Au_Pt point defect in suspended monolayer 1T-PtSe2; r2SCAN+rVV10 (remark: not checked against measurements); formation energy when neutral (from fcc Au and fcc Pt): 1.94 eV
Sn_S point defect in suspended monolayer 1T-HfS2; HSE06 hybrid DFT (remark: depends on the cell's size; a lower bound, as the guest's own compounds aren't counted; not checked against measurements); Hf-rich formation energy for charge state q = 0, with tin supplied from α-Sn: 1.92 eV; S-rich formation energy for charge state q = 0, with tin supplied from α-Sn: 4.57 eV